{"compound": "Ba2AuGa", "space_group": "R3m", "method": "r2SCAN+rVV10", "V/N [Å³ per atom]": 39.9}
{"compound": "Hf3TiIn", "space_group": "No. 63", "method": "r2SCAN meta-GGA", "mean Bader charge on hafnium atoms [e]": 0.21, "mean Bader charge on titanium atoms [e]": 0.53, "mean Bader charge on indium atoms [e]": -1.17}
{"compound": "YPdAg2", "space_group": "No. 63", "method": "r2SCAN meta-GGA", "theoretical bandgap energy [eV]": 0.00}
{"compound": "ZnGa2Al3", "space_group": "No. 2", "method": "r2SCAN meta-GGA", "elastic constant C45 [GPa]": -0.1, "elastic constant C46 [GPa]": 1.8, "elastic constant C56 [GPa]": 0.5}
{"compound": "Cu8Au4Ge", "space_group": "No. 25", "method": "r2SCAN meta-GGA", "ρλ along the worst axis [×10⁻¹⁶ Ω m²]": 14.1}
{"compound": "FeCo7", "space_group": "No. 71", "method": "r2SCAN meta-GGA", "mean Bader charge on iron atoms [e]": 0.27, "mean Bader charge on cobalt atoms [e]": -0.04}
{"compound": "Y6ZnTe3Se2", "space_group": "No. 12", "method": "r2SCAN+rVV10", "optical absorption per unit volume of a small spherical particle in water between 400 and 700 nm [μm²/μm³]": 19, "optical absorption per unit volume of a small spherical particle in water between 700 and 1350 nm [μm²/μm³]": 12}
{"compound": "TiNbWIr", "space_group": "No. 216", "method": "r2SCAN meta-GGA", "n(Ir 5d) per atom summed over filled states": 7.8, "occupied Ir 5d band centre relative to EF [eV]": -3.98}
{"compound": "TiMn6Ge6", "space_group": "No. 191", "method": "r2SCAN meta-GGA", "magnetization [T]": 0.84, "spin polarisation at the Fermi level [%]": 14}
{"compound": "V3MnRh4", "space_group": "No. 26", "method": "r2SCAN meta-GGA", "site-resolved magnetic moment (Mn) [μ_B]": 3.54}
{"compound": "CdNiGa4O8", "space_group": "No. 160", "method": "r2SCAN+U", "electron DOS mass mde [m_0]": 0.25, "effective density of states in the conduction band at 300 K [cm^-3]": 3.2e+18, "spacing of the two lowest conduction bands in the spin channel of the CBM [eV]": 2.31, "mh* [m_0]": 8.3, "density of states effective mass of holes [m_0]": 18, "effective density of states for holes at T = 300 K [cm^-3]": 1.9e+21}
{"compound": "RbV(HPO3)2", "space_group": "No. 36", "method": "r2SCAN+U", "magnetization [T]": 0.15}
{"compound": "Ni3SiB", "space_group": "No. 12", "method": "r2SCAN meta-GGA", "Re εr at 633 nm wavelength": 0.29, "optical dielectric constant (imaginary part, 633 nm)": 21}
{"compound": "LaAgZn", "space_group": "No. 44", "method": "r2SCAN meta-GGA", "average Bader volume of La [Å^3]": 23.9, "average Bader volume of Ag [Å^3]": 25.1, "average Bader volume of Zn [Å^3]": 20.8}
{"compound": "ordered Mg0.25Zn0.75Al3", "space_group": "No. 123", "method": "r2SCAN meta-GGA", "free-carrier plasma frequency [eV]": 9.85, "rms electron group velocity at EF [×10⁵ m/s]": 13.0, "ρλ [×10⁻¹⁶ Ω m²]": 6.95, "plasma frequency along the direction where it is lowest [eV]": 9.22, "largest principal plasma frequency [eV]": 10.14, "ρλ product along the best axis [×10⁻¹⁶ Ω m²]": 6.58}
{"compound": "YPd2In7", "space_group": "No. 139", "method": "r2SCAN meta-GGA", "free-carrier plasma frequency [eV]": 5.25, "rms electron group velocity at EF [×10⁵ m/s]": 8.89, "ρλ [×10⁻¹⁶ Ω m²]": 17.1, "plasma frequency along the direction where it is lowest [eV]": 4.18, "largest principal plasma frequency [eV]": 5.71, "ρλ product along the best axis [×10⁻¹⁶ Ω m²]": 14.8}